Task: estimate the HSE06 hybrid DFT result for Ni₇AuSn₈ (P3̄m1, No. 164).
Answer: elastic modulus C33 198.0 GPa, elastic modulus C44 73.27 GPa, Poisson's ratio ν_H in the Hill approximation 0.327, speed of sound (longitudinal, polycrystalline) 4.467 km/s, polycrystalline shear wave velocity 2.265 km/s and θ_D from the mean sound velocity 290.7 K

Q: What does r2SCAN meta-GGA give for MnV₅Cr₂ (I4/mmm, No. 139) (remark: doubtful: a missing or small moment may come from starting with too little spin, or none)?
A: The elastic modulus C33 is 372.9 GPa and the elastic modulus C44 is 14.02 GPa.

Task: estimate the r2SCAN meta-GGA result for ScInTe₂ (P3̄m1, No. 164).
Answer: elastic modulus C33 61.44 GPa, elastic modulus C44 19.57 GPa, Poisson's ratio ν_H in the Hill approximation 0.263, speed of sound (longitudinal, polycrystalline) 3.286 km/s, polycrystalline shear wave velocity 1.865 km/s and θ_D from the mean sound velocity 195.4 K

Task: estimate the DFT-LDA result for BaBiPO₆ (P312, No. 149).
Answer: elastic modulus C33 123.3 GPa, elastic modulus C44 41.34 GPa, Poisson's ratio ν_H in the Hill approximation 0.329, speed of sound (longitudinal, polycrystalline) 5.176 km/s, polycrystalline shear wave velocity 2.613 km/s and θ_D from the mean sound velocity 358.7 K